(11-20)-oriented Ga2AlPAs2 surface (P3m1), 5.9 Å film by PBE => ionization potential 5.24 eV
(001)-oriented cubic NiP2 surface, 5.4 Å film by r2SCAN => ionization potential 5.11 eV
PbSn3O4 (P4mm), atomically thin sheet, 2 layers by HSE06@PBE (remark: doubtful) => ionization potential 4.28 eV
HfSnS4, atomically thin sheet by LAK => ionization potential 7.12 eV
CSi3 (P3m1), (11-20) surface, 6.7 Å film by LDA => ionization potential 4.89 eV
γ-InSe (R3m), sheet, 2 layers by LDA => ionization potential 5.70 eV
(110)-oriented zincblende AlP surface (F-43m), 7.8 Å film by PBEsol => ionization potential 5.77 eV
(100)-oriented LaZnSbO surface (P4/nmm), 4.2 Å film by PBE => ionization potential 3.58 eV